Calculated properties

| crystal | symmetry | theory | remark | formation energy per atom [eV atom⁻¹] | observed |
|---|---|---|---|---|---|
| Al8 Mn5 | #160 | DFT (LDA) | doubtful: it includes the strain energy of another functional's geometry | -0.22 | formation enthalpy = -40.8 kcal/mol (298 K) |
| La3 O3 Se1 | #148 | SevenNet-l3i5 (machine-learned potential) | - | -3.07 | - |
| Al1 Cu2 Ga1 O4 | #44 | DFT (PBEsol) | - | -1.77 | - |
| Al2 As1 B1 P2 | #156 | PET-MAD-S 1.6 (machine-learned potential) | - | -0.40 | - |
| B12 Hf1 Ta8 V1 | #12 | OFR2 | doubtful: it includes the strain energy of another functional's geometry | -0.82 | - |
| Nb1 Ni4 | #74 | MACE-MPA-0 (machine-learned potential) | - | -0.18 | - |
| N2 Sb1 U2 | #164 | MACE-MPA-0 (machine-learned potential) | - | -1.16 | - |
| Ca1 S1 Se1 Sn1 | #119 | hybrid DFT (HSE06) | - | -1.30 | - |